Computed values

hexagonal CsZr3F13 (P63mc, no. 186) by r2SCAN+rVV10 -> calculated density 4.27 g/cm3, energy above the lowest-energy combination of other phases 37 meV atom⁻¹, E_coh 5.75 eV/atom
Co3B7O13Br (Cc) by DFT (r2SCAN) -> site magnetic moment (max.) 2.57 Bohr magnetons, saturation magnetisation μ_0M_s 0.47 T
RhBi3 (Im-3) by r2SCAN+rVV10 -> calculated density 10.77 g/cm3, E_coh 3.54 eV/atom, density of states at the Fermi level 0.064 per eV per atom [experimental value: RhBi3 (Pnma): density = 11.34 g/cm³ (powder, 293 K, annealed at 250 C, immersion in CCl4)]
NiCu2GeP4 (P21) by r2SCAN+rVV10 -> calculated density 5.12 g/cm3, energy above the lowest-energy combination of other phases 61 meV atom⁻¹, E_coh 4.11 eV/atom, density of states at the Fermi level 0.18 per eV per atom